DFT results

At the rev-vdW-DF2 level, the band of the N-H stretch of hydrogen-bonded NH bonded to two Si (the higher in wavenumber of 2 such; one mode per cell) at the reacting site after the step N-H* + SiH2I2 → N-SiH2I* + HI on β-Si3N4(0001) with 6.0 NH2/nm² and 6.0 NH/nm² (1.5 nm² cell) (remark: not checked against measurements; the product may have lower forms) shows an infrared intensity (per cell, field normal to the surface) of 27 km/mol. According to r2SCAN+rVV10, the band of the O-H stretch of weakly hydrogen-bonded OH bonded to Si (the lower in wavenumber of 2 such; one mode per cell) at the reacting site before the step O-HfCl3* + N2H4 → O-HfCl2(NHNH2)* + HCl (earlier: HfCl4 binds at O-H and loses Cl as HCl) on α-cristobalite SiO2(101) with 4.9 single silanols per nm² (1.6 nm² cell) (remark: not checked against measurements) has an infrared intensity (per cell, field normal to the surface) of 110 km/mol.